r2SCAN gives Ti2Ni3 [Cmcm] (uniaxial [100] strain of +3%) a largest Ni–ligand distance in the first coordination shell of 2.844 Å and a strain averaged over the two transverse directions of -0.862 %.
PBEsol gives Co3Ni7 [Amm2] (uniaxial [100] strain of +1%) a largest Ni–ligand distance in the first coordination shell of 2.478 Å and a strain averaged over the two transverse directions of -0.350 %.
r2SCAN predicts that Ti4CoNiAl5 [Pm] (ε_biax = -2% in the (010) plane) has a largest Ni–ligand distance in the first coordination shell of 2.551 Å and an ε_⊥ (normal to the (010) plane) of 1.681 %.
r2SCAN gives CoNiV4Se8 [P-1] (under an applied pressure of 5 GPa) a largest Ni–ligand distance in the first coordination shell of 2.471 Å and a (V − V_0)/V_0 of -4.732 %.
r2SCAN predicts that Ni7AgIn4 [Imm2] (under an applied pressure of 5 GPa) has a largest Ni–ligand distance in the first coordination shell of 2.979 Å and a (V − V_0)/V_0 of -3.172 %.
HSE06 predicts that La4Ni3PtO10 [P-1] (ε_biax = -2% in the (001) plane) has a largest Ni–ligand distance in the first coordination shell of 2.131 Å and an ε_⊥ (normal to the (001) plane) of 2.180 %.
r2SCAN predicts that La3Ni4Ga2 [C2/m] (ε_biax = -1.6% in the (100) plane) has a largest Ni–ligand distance in the first coordination shell of 3.150 Å and an ε_⊥ (normal to the (100) plane) of 2.709 %.
r2SCAN predicts that W2Ru5Ni [Amm2] has a largest Ni–ligand distance in the first coordination shell of 2.721 Å.
r2SCAN predicts that NiPtBi3 [P21/m] (+1.5% uniaxial strain along [001]) has a largest Ni–ligand distance in the first coordination shell of 2.853 Å.
PBEsol predicts that Rh2Ni3 [Immm] (ε_biax = -1.5% in the (001) plane) has a largest Ni–ligand distance in the first coordination shell of 2.639 Å and an ε_⊥ (normal to the (001) plane) of 1.602 %.